First-principles data

A Ge_Al-O_N pair in wurtzite aluminum nitride in P63mc (charge -2, atom: Al with 1 O at 1.78 Å and 3 N at 1.88 Å, 1.8 Å from the defect) was studied in DFT-r2SCAN, where its Al Bader charge q (ground state) equals 2.43 e and its Al Bader charge variation ΔQ with respect to the perfect lattice equals 0.02 e.